Calculated properties

transition-state theory on rev-vdW-DF2//r2SCAN+rVV10 run on hydroxylated m-HfO₂(1̄11) surface with 2.3 nm⁻² terminal and 2.3 nm⁻² bridging OH, reaction O-H* + GeI4 → O-GeI3* + HI (first ligand exchange), 1.31 nm² surface cell (remark: r2SCAN+rVV10 missed its lab check on barriers; the products lie above the transition state; the saddle may be that of another motion) finished: log10 of the barrier-crossing rate in s⁻¹ per vacant site from the gas phase at 200 °C and 1 Torr = 3.9, log10 of the barrier-crossing rate in s⁻¹ per vacant site from the gas phase at 300 °C and 1 Torr = 3.1, log10 of the barrier-crossing rate in s⁻¹ per vacant site from the gas phase at 400 °C and 1 Torr = 2.5
GGA-PBEsol run on α-cristobalite SiO₂(101) slab bearing 4.9 single silanols (≡Si-OH) per square nanometer of surface, band of the symmetric Ru-C stretch of C bonded to O and Ru (one mode per cell) at the reacting site after the step O-H* + RuCpEt(CO)2 → O-Ru(C5H5)(CO)2* + C2H6, 1.6 nm² supercell (remark: such values missed their lab check in r2SCAN+rVV10; the product may have lower forms; less sure, as it couples to atoms that were held) finished: harmonic frequency = 505 1/cm
rev-vdW-DF2 run on the reaction MoOCl4* → MoCl4* + O* on Mo(321) precovered with 5.4 Al per nm², 1.11 nm² cell (remark: this method missed its lab check on clean surfaces' barriers) finished: energy of the activated complex relative to the reactant in the gas phase = -4.75 eV
r2SCAN ΔSCF run on indium zinc oxide (amorphous, 1 In per 2 Zn), Zn atom (neighbours O at 1.94, 1.95 and 1.96 Å; H at 1.78 Å; nearest metal Zn at 3.12 Å; 1.78 Å from the defect) at an O vacancy with two H 4.1 and 4.2 Å away (charge 0; as two H on metals; the missing O was bonded to 4 In; the metals nearest to the vacant site are In at 2.3 Å, In at 2.6 Å, In at 2.6 Å, In at 2.8 Å and Zn at 3.0 Å) (remark: not checked against measurements; a learned potential made the glass) finished: Zn 2p core-level binding energy shift relative to the Zn average in the defect-free film = 0.11 eV
r2SCAN on HSE06 geometries run on monoclinic ZrO₂, Pt_{Zr} center, charge +1, spin 1/2, about C1 symmetry, nucleus: Zr with 7 O at 2.04 to 2.34 Å, 2.34 Å from the atom with the most spin (remark: hardly checked against measurements for such a metal; the isotropic part lacks core polarization; in a test radical the isotropic part was over 25% off the all-electron value) finished: axial hyperfine parameter b of ⁹¹Zr (defined by A∥ = a + 2b) = 0.28 MHz
r²SCAN run on Si(100)-(2×1) surface with all dimers doubly occupied by H (one per dimer atom), recoil ejection of H from the surface, H recoil at polar 50° from the outward normal, random open azimuth, H outermost with 1 H-Si bond to the surface, 1.18 nm² slab cell, 0 K (remark: Bader's method divides the host's own bonds unreliably) finished: mean partial charge from Bader analysis on the silicon attached to it before momentum transfer = 0.60 e
rev-vdW-DF2 run on elementary step *SiBr₃ → *SiBr₂ + *Br on tetragonal-phase MoSi₂(110) with mixed Mo/Si termination (remark: this method missed its lab check) finished: intrinsic activation energy of the surface step, from the adsorbed reactant = 0.12 eV
HSE06 on r2SCAN geometries run on extra Au atom in organosilicate glass (SiCOH) with one methyl group to each Si, averaged over the lowest-energy site in each cell (remark: not checked against measurements; the glass is a bond-switching model) finished: double donor level (+2/+1) above Ev = 0.04 eV, donor level (+1/0) above Ev = 3.16 eV, acceptor level (0/-1) above Ev = 3.83 eV
r2SCAN on r2SCAN+rVV10 geometries run on (2×1)-reconstructed Ge(100) surface with one Ge–OH and one Ge–H per dimer, all Ge–OH on the same side of the row, Cl atom (bonded to Ge of the surface; accepting an H bond from O) of reacted HfCl4 (split into Cl3HHfO (with OH from the slab, on O) and Cl (on Ge)), adsorption density 0.78 nm⁻² (remark: other products may be lower) finished: Bader effective charge of chlorine in the ground state = -0.55 e, final-state partial charge on Cl from Bader analysis, including the charge of the core hole = 0.07 e, core-hole-induced increase in the adsorbate's Bader electron count (overestimates CT) = 0.31
r2SCAN-D4//rev-vdW-DF2 run on solid Lu(C2H12B2N)3(thf) (C2H12B2N has SMILES [BH3-][N+]([BH3-])(C)C), molecular solid, space group: P21/c, formula units per primitive cell: 4 (remark: the same calculation in rev-vdW-DF2 missed its lab check on differences between like compounds) finished: molar sublimation enthalpy Δ_subH_m(298 K) = 129.0 kJ mol⁻¹
rev-vdW-DF2 run on the reaction H2O* → OH* + H* on Ru(0001) precovered with 1.3 hfac per nm², 1.59 nm² cell, hfac: hexafluoroacetylacetonate (remark: this method missed its lab check on clean surfaces' barriers; the barrier may be too high, as the path starts above the reactants' lowest state; the clean surface's cell may differ in width) finished: transition-state destabilisation relative to the clean surface, both energies referenced to the gas (positive = less stable) = -0.03 eV
harmonic transition-state theory on RPBE//rev-vdW-DF2 run on ZrHCl₃* + H* → ZrCl₃* + H₂* step on Al-terminated ZrAl₃(110) with the D0₂₃ structure (remark: a stray imaginary mode, so a lower structure may lie near; no saddle was found on the path) finished: log10 k_fwd (s⁻¹ per site, unit coverages) at 200 °C = 7.6, log10 k_fwd (s⁻¹ per site, unit coverages) at 300 °C = 9.4, log10 k_fwd (s⁻¹ per site, unit coverages) at 400 °C = 10.7
r²SCAN run on indium zinc oxide (amorphous, 2 In per 1 Zn), In atom (bonded to 5 O; to 6 O without the defect; 2.77 Å from the defect) at an O vacancy (charge +2; the missing O was bonded to 4 In and 1 Zn; nearest metals Zn at 2.3 Å, In at 2.4 Å, In at 2.4 Å, In at 2.5 Å and In at 2.8 Å) (remark: such values missed their lab check, which had only other elements; a learned potential made the glass; includes a lasting rearrangement of the glass) finished: ¹¹⁵In nuclear quadrupole coupling constant (C_Q) = 261 MHz, η (EFG) = 0.39
r2SCAN+rVV10 run on W(NtBu)2(NMe2)2 adsorbed on bare β-Ga2O3(010), coverage 0.49 per nm², intact (remark: the surface is metastable, as it has a lower form) finished: adsorption-induced deformation energy of the surface = 2.75 eV, ΔE_def of the adsorbate = 3.86 eV, ΔE_int of the deformed adsorbate and slab = -11.10 eV, nonlocal dispersion component of E_ads = -1.24 eV
r2SCAN+rVV10//rev-vdW-DF2 run on Si₂H₆* → SiH₃SiH₂* + H* step on a NiSi(111) slab with Ni/Si termination and 0.6 iPr-dad per nm² already adsorbed, 1.54 nm² cell, iPr-dad: 1,4-diisopropyl-1,4-diazabutadiene (remark: the same calculation in rev-vdW-DF2 missed its lab check on clean surfaces' barriers; an adsorbed state may be short-lived) finished: intrinsic activation energy of the surface step, from the adsorbed reactant = 0.04 eV
HSE06 on r2SCAN geometries run on Zn₂SnO₄ (P₄₁₂₂) doped with 3.1×10^21 cm^-3 F on O sites (6.25% substitution), periodic array of neutral dopants, site beside 3 Zn and 1 Sn, at the undoped r2SCAN lattice, site symmetry 1, no SOC (remark: not checked against measurements; another form is close in energy, and other methods may prefer it) finished: no. of mobile electrons per dopant atom = 1
r2SCAN-D4//ωB97X-D3(BJ) run on gas-phase dissociative electron attachment e⁻ + TePhCl → TeCl⁻ + Ph (remark: not checked against measurements) finished: thermochemical threshold Eth(0 K) = 0.25 eV
r²SCAN run on beta-Si₃N₄, (V_{Si}–Hᵢ) defect complex, total magnetic moment 0 μB for q = -1 and 1 μB for q = -2, metastable configuration at q = -1 (remark: a lower electronic state was found; one charge is never the lowest (negative U); such values missed their lab check) finished: emission bandwidth at 0 K for electron capture by a center of charge -1 = 0.41 eV
GGA-PBEsol run on Ta (Im3̄m), defect pair of substitutional vanadium and a single vacancy, at the lowest point of the migration energy curve (remark: a rival form or path lies close; this method missed its lab check) finished: lowest principal elastic dipole moment (positive sign: defect expands the lattice) = -16.1 eV, intermediate principal elastic dipole component (sign convention: positive = expansive) = -16.1 eV, highest principal component of the elastic dipole tensor, P_max (positive for expansion of the host) = -15.6 eV
r2SCAN on HSE06 geometries run on α-Al₂O₃ (R3̄c), (C_{Al}–F_{O}) defect complex, charge +3, spin 1/2, about C1 symmetry, nucleus: O with 3 Al at 1.88 to 2.00 Å, with the most spin (remark: in a test radical the isotropic part was over 25% off the all-electron value) finished: a_iso(¹⁷O) = -88.6 MHz, anisotropic part b of the ¹⁷O hyperfine interaction (A∥ = a_iso + 2b) = -105 MHz
DD-PBE0 on HSE06 geometries run on 3C-SiC (F4̄3m), Si_{C} center, 3C polytype, charge +1, spin 1/2, about Cs symmetry, nucleus: Si with 3 C at 1.85 Å and 1 Si at 2.24 Å, 2.24 Å from the atom with the most spin finished: site spin magnetisation (Voronoi-cell integration) = 0.132 electrons